DFT results

Crystal & Space group & System & Method & Remark & Defect formation enthalpy ΔH$_f$ [eV] \\
\hline
trigonal As$_2$Be$_2$Ca & P$\bar{3}$m1 & $\mathrm{V_{As}}^{0}$, 45-atom supercell, referenced to the pure elements & r²SCAN & - & 4.18 \\
trigonal ordered GaSe$_{0.75}$S$_{0.25}$ & P3m1 & $\mathrm{Li_{i}}^{0}$, 32-atom supercell, referenced to the pure elements & DFT-LDA & doubtful: it includes the strain energy of another functional's geometry & -0.45 \\